Formula; Case; Theory; Remark; Change in the conduction band offset (WS2's edge minus the polar layer's) [eV]; Change in the mean electrostatic potential at WS2's atoms relative to the polar layer's [V]
two-layer heterojunction with WS2 above and polar α-In2Se3 below; supercell √7×√7 over 2×2, rotated 19°, polar layer adapted to fit, change from the polar dipole pointing away from WS2 to pointing toward WS2; rev-vdW-DF2 with spin-orbit coupling; "not checked against measurements; rough, as the gap is nearly or fully closed"; -0.927; 0.925